DFT results

When Zn(OH)<sub>2</sub> in P2<sub>1</sub> is calculated with r²SCAN+rVV10, the least principal strain coefficient in a field along the polar axis is -0.9 pC/N, the largest coupling of a shear thickness vibration is 11.9 %, the largest transverse coefficient e31,f of a clamped film is 0.47 C/m² and the largest harvesting figure e31,f²/ε is 3.3 GPa.